Q: What does r2SCAN meta-GGA give for the (103) surface plane of lanthanum ruthenium phosphide (LaRu2P2) (space group I4/mmm) (top layer Ru, then P)?
A: The work function Φ is 3.90 eV.

Task: estimate the r2SCAN meta-GGA result for the (001) surface plane of strontium scandium oxide (SrSc4O6) (space group Cmcm) (top layer half a layer of SrO, then O).
Answer: work function Φ 2.95 eV